Formula & Theory & Remark & Φ$_{Bn}$ [eV] & Φ$_{Bp}$ [eV] \\
\hline
Nb$_{5}$Si$_{3}$/AlN(10$\bar{1}$0) interface & r2SCAN with HSE06 band edges & this method failed its lab check & 2.54 & 3.06 \\